Task: estimate the SevenNet-0 (machine-learned potential) result for Zn2SeTe [P3m1].
Answer: G_VRH 14.31 GPa, isotropic Young's modulus in the Voigt–Reuss–Hill (VRH) scheme 38.89 GPa, elastic constant C11 65.98 GPa, elastic constant C12 38.66 GPa, elastic constant C13 30.31 GPa and elastic constant C33 83.28 GPa

Task: estimate the MACE-MPA-0 (machine-learned potential) result for SnSrAu2O4 [P-3m1, no. 164].
Answer: G_VRH 17.89 GPa, isotropic Young's modulus in the Voigt–Reuss–Hill (VRH) scheme 48.62 GPa, elastic constant C11 67.97 GPa, elastic constant C12 34.43 GPa, elastic constant C13 48.49 GPa and elastic constant C33 175.9 GPa